Task: estimate the r2SCAN+SOC result for BiPtSe in P213.
Answer: electronic density of states near the Fermi level (within about 0.4 eV) 0.436 states/eV per atom